With HSE06-D3(BJ)//r²SCAN+rVV10, we obtain for the etch step (*Si)SiH2Cl + HF(g) → *SiH + SiH2ClF(g) (HF breaking the last Si-Si back bond) on H-terminated Si(111) with one H per top-layer Si atom (periodic surface cell, 1.15 nm² in area) (remark: not checked against measurements) an adsorption energy before reaction (negative if bound) of -0.23 eV, a reaction energy (from the separated reactants to the separated products) of -0.78 eV, a reaction energy (from the separated reactants to the adsorbed products, before desorption) of -1.03 eV and a desorption energy of the gaseous product of 0.26 eV.